compound; system; functional; remark; result
clean Ru(0001) surface; "reaction [C11H19O2]* + Ru(EtCp)2 → EtCp* + [C11H19O2]Ru(EtCp)* (Ru(EtCp)2 = bis(ethylcyclopentadienyl)ruthenium) at a full inhibitor layer of 2,2,6,6-tetramethyl-3,5-heptanedione (enol) (bound by Hthd → C11H19O2* + ½ H2; 1.9 per nm²), lateral cell area: 1.57 nm²"; optB88-vdW//r2SCAN+rVV10; "not checked against measurements; from a constrained structure, not a true saddle"; "transition-state energy referenced to the reactants at infinite separation 5.75 eV; barrier height measured from the adsorbed state 6.56 eV"
SiOCH, modeled as methylated amorphous SiO2 with 2.8 Si-CH3 and 1.4 OH per nm²; "reaction [C4H11NSi]H* + RuO4 → [C4H11NSi]ORuO2(OH)* at a full inhibitor layer of bis(dimethylamino)dimethylsilane (bound by SiMe2(NMe2)2 + H* → SiC4H12N* + C2H7N; 0.7 per nm²), lateral cell area: 1.45 nm²"; rev-vdW-DF2//r2SCAN+rVV10; "not checked against measurements; one patch of a glass that a learned potential made; the slab may have a lower form"; "transition-state energy referenced to the reactants at infinite separation -0.14 eV; barrier height measured from the adsorbed state 0.27 eV; reaction energy to the adsorbed products, relative to the separated reactants -1.20 eV"
amorphous Si3N4 surface with 4.3 NH2 nm⁻² and 4.3 NH nm⁻²; "reaction [C5H7O2]* + Mo(NMe2)4 → NMe2* + [C5H7O2]Mo(NMe2)3 (Mo(NMe2)4 = tetrakis(dimethylamido)molybdenum) at a full inhibitor layer of acetylacetone (enol) (bound by Hacac + NH2* → C5H7O2* + NH3; 3.4 per nm²), lateral cell area: 1.16 nm²"; HSE06-D3(BJ)//r2SCAN+rVV10; "not checked against measurements; from a constrained structure, not a true saddle; its edge-sharing tetrahedra may be unusually reactive; one patch of a glass that a learned potential made; the slab has a lower form"; "transition-state energy referenced to the reactants at infinite separation 5.23 eV; barrier height measured from the adsorbed state 5.78 eV"
clean Cu(111) surface; "reaction Ru(EtCp)2 → C14H17Ru* + H* (by C-H scission; Ru(EtCp)2 = bis(ethylcyclopentadienyl)ruthenium) at a full inhibitor layer of 1,3-dimethylimidazol-2-ylidene (bound by IMe → C5H7N2* + ½ H2; 3.4 per nm²), less one molecule per cell,, lateral cell area: 1.48 nm²"; optB88-vdW//r2SCAN+rVV10; "not checked against measurements; an unconfirmed saddle"; "transition-state energy referenced to the reactants at infinite separation 0.90 eV; barrier height measured from the adsorbed state 1.92 eV; change in transition-state energy on inhibition, inhibited minus uninhibited, most favourable site on each surface 0.72 eV"
amorphous Al2O3 with 7.2×10¹⁴ OH/cm²; "reaction [C2H3O2]* + Ru(EtCp)2 → EtCp* + [C2H3O2]Ru(EtCp)* (Ru(EtCp)2 = bis(ethylcyclopentadienyl)ruthenium) at a full inhibitor layer of acetic acid (bound by AcOH + OH* → C2H3O2* + H2O; 5.4 per nm²), lateral cell area: 1.11 nm²"; optB88-vdW//r2SCAN+rVV10; "not checked against measurements; from a constrained structure, not a true saddle; one patch of a glass that a learned potential made; the reference layer relaxed to a lower form; the slab has a lower form"; transition-state energy referenced to the reactants at infinite separation 4.08 eV
amorphous HfO2 with 6.7×10¹⁴ OH/cm²; "reaction O-H* + Hf(NMe2)4 → O-Hf(NMe2)3* + HNMe2 (Hf(NMe2)4 = tetrakis(dimethylamido)hafnium) at a full inhibitor layer of aniline (bound by aniline + OH* → C6H6N* + H2O; 4.2 per nm²), less one molecule per cell,, lateral cell area: 1.19 nm²"; optB88-vdW//r2SCAN+rVV10; "not checked against measurements; a surface atom is drawn up, over an unknown barrier; an unconfirmed saddle; one patch of a glass that a learned potential made"; "transition-state energy referenced to the reactants at infinite separation -0.07 eV; barrier height measured from the adsorbed state 1.09 eV; change in transition-state energy on inhibition, inhibited minus uninhibited, most favourable site on each surface 1.94 eV"